Simulation summary

Within PET-MAD-S 1.6 (machine-learned potential), Hf3VC3N [R3m] is found to have a G_VRH of 172.3 GPa, a Hill Young's modulus E_H of 413.5 GPa, a polycrystalline Poisson's ratio ν (Hill average) of 0.200, a polycrystalline P-wave velocity of 6.290 km s⁻¹, a shear sound speed (polycrystalline) of 3.854 km s⁻¹ and a Debye temperature (elastic) of 563.0 K. Within PBEsol, Zn4SSe3 [#156] is found to have a G_VRH of 29.15 GPa, a Hill Young's modulus E_H of 76.48 GPa, a C11 of 108.7 GPa, a C12 of 51.42 GPa and a C13 of 39.91 GPa. CdSiCl6 [#148] was studied in PBEsol, where its G_VRH equals 17.70 GPa, its Hill Young's modulus E_H equals 44.87 GPa, its C11 equals 49.85 GPa, its C12 equals 15.01 GPa and its C13 equals 23.77 GPa. CaZn7O12 [#204] was studied in PET-OMat-S (machine-learned potential), where its G_VRH equals 30.27 GPa, its Hill Young's modulus E_H equals 83.05 GPa, its C11 equals 133.2 GPa, its C12 equals 95.25 GPa, its C44 equals 41.41 GPa and its polycrystalline Poisson's ratio ν (Hill average) equals 0.372.